| formula | space group | system | method | remark | result |
|---|---|---|---|---|---|
| CaCo₄P₂ | P4₂/mnm, no. 136 | Zr incorporated on the Ca sublattice, 1 in 4 | r2SCAN+SOC | - | average DOS within approximately ±0.4 eV of the Fermi level 0.905 states/eV per atom |
| LiCa₄B₃N₆ | Im3̄m, no. 229 | neutral missing B atom, 28-atom cell, from the pure elements | r2SCAN+D3(BJ) | doubtful: it includes the strain energy of another functional's geometry | ΔE_f 5.3 eV |